Calculated properties

Q: What does r2SCAN + Boltzmann transport with electron-phonon scattering give for CsCl-type YMg (remark: this method missed its lab check)?
A: The phonon-limited electrical resistivity at 295 K is 30.9 μΩ·cm and the electron mean free path λ at 295 K, from the ρλ product and the phonon-limited resistivity is 3.87 nm.

Q: What does ωB97M-V//r2SCAN+rVV10 with a CCSD(T) cluster correction give for the reaction Cl* + Si2H6 → H* + SiH2(SiH3)Cl on Si0.5Ge0.5(100)-(2×1), with one Cl on each dimer atom (1.22 nm² cell) (remark: r2SCAN+rVV10 missed its lab check on barriers; a lower path may exist; one random arrangement of the alloy)?
A: The transition-state level, with the zero of energy at the separated reactants is 1.28 eV.